First-principles data

When a cobalt-on-zirconium substitution in monoclinic ZrO2 [P21/c, monoclinic] (charge +2, spin 5/2, about C1 symmetry, nucleus: Zr with 7 O at 2.02 to 2.28 Å, 3.93 Å from the atom with the most spin) is calculated with PBEsol on HSE06 geometries (remark: hardly checked against measurements for such a metal; a lower, rearranged state exists; the ground state is unsure; another electronic state than HSE06's; the isotropic part lacks core polarization), the axial hyperfine parameter b of ⁹¹Zr (defined by A∥ = a + 2b) is 0.14 MHz.